DFT results

crystal, space group, case, method, unit cell dimension a [Å], lattice constant b [Å], unit-cell edge length c [Å], calculated density [g/cm3], mean nearest-neighbour distance [Å], minimum first-shell distance around Co [Å]
orthorhombic CoTeI, Pmmn, at 2 GPa, r2SCAN+rVV10, 3.750, 5.036, 7.808, 7.061, 2.535, 2.520